Calculated properties

We ran PET-OMAD-S (machine-learned potential) on In5AlN3As3 in P3m1 and found that its volume is 20 Å³/atom. When LiMnAsO in Pmma is calculated with BEEF-vdW, the formation energy is -1.2 eV/atom.